Task: estimate the LDA on r²SCAN+rVV10 geometries result for B substituting for Al at the 180° domain wall on (10-10) in wurtzite AlN (IDB* zigzag wall, q = 0, 93 Å² of wall per defect) (remark: not checked against measurements).
Answer: energy of attraction between the defect and the domain wall (negative if they repel) 0.137 eV and absolute domain-to-domain energy difference of the defect 0.000 eV